Simulation summary

* substitutional Al on the Ti site in amorphous TiSi, average over sites: DFT (r2SCAN) (remark: not checked against measurements; a learned potential made the glass; only 2 sites gave a value; sites were chosen for an easy hop of the host's atom) activation energy of the vacancy hop relative to Ti's own (barrier difference less binding) -0.44 eV
* HCHO* → HCO* + H* on Mo(110) already carrying 12.5 × 10¹⁴ CO/cm², 1.12 nm² surface supercell: RPBE//rev-vdW-DF2 (remark: the barrier may be too high, as the path starts above the reactants' lowest state) reverse activation barrier from the separately adsorbed products 0.73 eV, energy of the transition state less that on the clean surface, both relative to the gas 2.43 eV
* In-Ga-O in the amorphous phase (In:Ga at. ratio 1:5), Ga atom (bonded to 4 O at 1.83 to 1.89 Å), defect-free, melt-quenched sample 7: r²SCAN with semicore states (remark: such values missed their lab check; a learned potential made the glass) quadrupole coupling C_Q of ⁷¹Ga -16.3 MHz
* H loss from cyclo[CCCH2CH2CCH(O)CH2CH2]* to the surface, giving cyclo[CCCH2CH2CH(O)CCH2CH]* + H*, on Ir(100): RPBE//rev-vdW-DF2 activation barrier from the adsorbed reactant 0.78 eV